Calculated properties

compound & symmetry & system & method & result \\
\hline
Au2 In3 Sn1 & R3m, no. 160 & +1.5% uniaxial strain along [1-100] & DFT (PBEsol) & N(E) within ~0.2 eV of E_F 0.356 states/eV per atom; total energy per atom referenced to zero strain 0.876 meV atom⁻¹; uniaxial stress σ (positive in tension) 0.753 GPa \\
Lu1 Pt1 Ta1 Zn1 & P4mm, no. 99 & on the lattice of ScTaPtZn & LAK & N(E) within ~0.2 eV of E_F 0.578 states/eV per atom; mean Fermi velocity ⟨v_F⟩ 4.431 10⁵ m/s \\